Formula	Symmetry	System	Theory	Remark	Static dielectric constant	lab value
wurtzite CdS	-	-2% biaxial strain in the (10-10) plane	DFT (PBEsol)	doubtful	9	unstrained CdS (P63mc): static permittivity = 9.4
21H-SiC	P3m1	-1.5% biaxial strain in the (0001) plane	r2SCAN meta-GGA	-	10	unstrained SiC (phase not stated): static permittivity = 10 (at high frequency)